At the r2SCAN+rVV10 level, KNaGa2Sb8 [Pmn21] (temperature: 300) shows a c-axis lattice thermal conductivity at 300 K from the Boltzmann transport equation with r2SCAN of 0.39 W/(m K).
According to r2SCAN+rVV10, CsBaP [Pbcn] (temperature: 300) has a c-axis lattice thermal conductivity at 300 K from the Boltzmann transport equation with r2SCAN of 0.73 W/(m K).
At the r2SCAN+rVV10 level, Sr2Dy2CuAuTe3Se3 [P21/m] (temperature: 300) shows a c-axis lattice thermal conductivity at 300 K from the Boltzmann transport equation with r2SCAN of 0.39 W/(m K).
At the r2SCAN level, BeSiP2 [P-4m2] (temperature: 300) shows a c-axis lattice thermal conductivity at 300 K from the Boltzmann transport equation with r2SCAN of 115.50 W/(m K).